First-principles data

| Formula | Space group | Theory | Transverse speed of sound in a polycrystal [km/s] | Elastic Debye temperature [K] |
|---|---|---|---|---|
| orthorhombic ordered Ba0.5Sr0.5F2 | Imma | SevenNet-0+D3(BJ) (machine-learned potential) | 2.348 | 295.9 |
| Sr2ZrSnO6 | C2/m | DFT-LDA | 3.496 | 491.8 |